Within harmonic transition-state theory on optB88-vdW//rev-vdW-DF2, the step in which adsorbed AlH(CH$_3$)$_2$Cl and adsorbed RuCl(CO)$_3$ react to give adsorbed Ru(CH$_3$)Cl(CO)$_3$ and adsorbed AlH(CH$_3$)Cl on Al-terminated RuAl(100) (remark: the same calculation in rev-vdW-DF2 missed its lab check on barriers) is found to have a log10 of the forward rate constant in s⁻¹ (200 °C, per site at unit coverages) of -6.2, a log10 of the forward rate constant in s⁻¹ (300 °C, per site at unit coverages) of -3.1, a log10 of the forward rate constant in s⁻¹ (400 °C, per site at unit coverages) of -0.9 and a log10 of the backward rate constant in s⁻¹ (300 °C, per site at unit coverages) of 3.2.
A Ga atom (bonded to 4 O; 2.15 Å from the defect) at an O vacancy (charge +2; the missing O was bonded to 1 Ga and 2 Zn; nearest metals Zn at 1.9 Å, Ga at 2.1 Å, Zn at 2.6 Å, Zn at 2.8 Å and Zn at 3.3 Å) in non-crystalline InGaZnO$_4$ was studied in r2SCAN (remark: such values missed their lab check; a learned potential made the glass), where its quadrupole coupling C_Q of ⁷¹Ga equals 35.4 MHz and its field-gradient asymmetry η equals 0.09.
Within PBEsol on HSE06 geometries, C on N's site next to P on Si's site in β-Si3N4 (space group P63/m) (charge +1, spin 1/2, on the N site with 3 Si at a mean 1.73 Å, about Cs symmetry, nucleus: N with 1 P at 1.66 Å and 2 Si at 1.78 Å, 2.77 Å from the atom with the most spin, mean of 2 alike) is found to have an isotropic ¹⁴N hyperfine coupling a of 3.04 MHz, an axial ¹⁴N hyperfine coupling b (A∥ = a + 2b) of 1.30 MHz, a quadrupole coupling eQVzz/h of ¹⁴N of -2.95 MHz and a net spin on the atom (in its Voronoi cell) of 0.021 electrons.
Within r²SCAN+rVV10//rev-vdW-DF2, the reaction Ru(EtCp)2* → Ru(EtCp)* + (EtCp)* on Ru(0001) precovered with 10.1 H per nm² (1.59 nm² cell) (remark: the same calculation in rev-vdW-DF2 missed its lab check on clean surfaces' barriers; the search may have missed a lower arrangement of the layer; any barrier to entering the layer is left out; DFT didn't follow the whole path) is found to have an energy of the transition state relative to the gas-phase reactant of -0.06 eV.
Within HSE06, an O vacancy near the interface of HfSiO4 on Si(001) (5.7 Å into the amorphous HfSiO4 from interface 2, the lower (001) face of Si against HfSiO4, at a site bonded to 2 Si, Fermi level at the VBM of Si, against O2 molecules) (remark: one site in one model; not converged with the cell's size; a lower structure may be missing; not checked against measurements) is found to have a formation energy (charge +2) of 5.06 eV.
wurtzite-type Al$_{0.75}$Sc$_{0.25}$N substituted with magnesium on 12.5% of the cation sites and compensating nitrogen vacancies on 4.17% of the nitrogen sites (stress-free, one quasi-random Al30Sc12Mg6N46 cell) was studied in LDA, where its longitudinal sound speed along c at open circuit equals 8.32 km/s.
The etch step (*Ge)(*GeH)2GeF + HCl(g) → (*Ge)(*GeH)GeClF + *GeH2 (HCl breaking the Ge-Ge chain bond) on Ge(110), with one H on each top Ge atom (1.36 nm² cell) was studied in r²SCAN+rVV10 (remark: its k-points omit Γ, so the gap may be too wide), where its highest occupied level of the slab (before the step, relative to vacuum) equals -5.18 eV and its lowest unoccupied level of the slab (before the step, relative to vacuum) equals -3.05 eV.
Within r2SCAN, an As dangling bond (backed by one Al, one Ga and one In) near the interface of Al2O3 on As-terminated In0.5Ga0.5As(001) (1.0 Å into the In0.5Ga0.5As from interface 2, the lower As-terminated (001) face of In0.5Ga0.5As against Al2O3, total charge 0, reaction: As• + NH3 → As-NH2 + H) (remark: one path at one site in one model; the bonds that change differ from those named; the released atom ends up bonded, not free; only H's modes are counted; not checked against measurements) is found to have a zero-point correction to the forward barrier (with hydrogen) of -0.211 eV, a zero-point correction to the forward barrier (with deuterium) of -0.150 eV, a zero-point correction to the reverse barrier (with hydrogen) of -0.081 eV, a zero-point correction to the reverse barrier (with deuterium) of -0.057 eV, a zero-point correction to the reaction energy (with hydrogen) of -0.131 eV and a zero-point correction to the reaction energy (with deuterium) of -0.093 eV.
O-vacancy defect in an a-In-Zn-O film composition of In:Zn = 1:2 (atomic) (156-atom sample no. 4) was studied in r²SCAN + transition-state theory (remark: a learned potential made the glass; not checked against measurements), where its activation energy of the defect's diffusivity (charge +2, 100 to 400 °C) equals 1.03 eV and its log10 of the diffusivity's Arrhenius prefactor in cm²/s (charge +2, 100 to 400 °C) equals -2.5.
An interstitial N atom in α-quartz silicon(IV) oxide (space group P3$_2$21) (charge +1, atom: O with 1 N at 1.22 Å, part of the defect) was studied in r2SCAN, where its Bader charge of O (ground state) equals -0.37 e.
Within scalar-relativistic ωB97M-V, an isolated pair of neutral Li and I atoms (lowest electronic state found, classical scattering by the repulsive part of the potential, by centre-of-mass energy) (remark: not checked against measurements) is found to have a momentum-transfer cross section (at 100 eV) of 2.35 Å², a momentum-transfer cross section (at 300 eV) of 1.23 Å², a momentum-transfer cross section (at 1000 eV) of 0.512 Å² and a momentum-transfer cross section (at 3000 eV) of 0.203 Å².
Within PBE0-D3(BJ)//ωB97X-D3(BJ), the unimolecular decomposition of RhCl(CO)(g) to Rh(CO)(g) and Cl(g) (remark: not checked against measurements; a ground state's spin is unsure) is found to have a bond dissociation energy at 0 K of 3.40 eV.
HfCl$_4$ on the bare GaSb(110) surface (coverage 0.63 per nm², intact) was studied in ωB97M-V//r²SCAN+rVV10 (remark: the same calculation in r2SCAN+rVV10 missed its lab check), where its adsorption energy (negative if bound) equals -1.17 eV.
wurtzite GaN alloyed with La at 25% of the cation sites (stress-free, one quasi-random Ga36La12N48 cell, single domain) was studied in PBEsol (remark: the same calculation in r2SCAN+rVV10 missed its lab check), where its piezoelectric constant d33 equals 9.3 pm/V, its piezoelectric constant d31 equals -5.3 pm/V, its piezoelectric constant d15 equals -10.8 pm/V and its piezoelectric constant d33,f of a clamped film (along c) equals 4.78 pm/V.
Within r2SCAN, wurtzite InN (space group P63mc) is found to have an on-site force constant of N (softest direction) of 13.3 eV/Å², an on-site force constant of N (intermediate direction) of 14.0 eV/Å² and an on-site force constant of N (stiffest direction) of 14.0 eV/Å².
an O vacancy close to the o-Hf$_{0.5}$Zr$_{0.5}$O$_2$(100)/a-SiO$_2$ heterointerface (4.5 Å into the orthorhombic Hf0.5Zr0.5O2 from interface 1, at a site bonded to 2 Hf + 1 Zr) was studied in HISS (remark: one site in one model; the same calculation in HSE06 missed its lab check), where its effective correlation energy U (charge +1) equals 0.20 eV.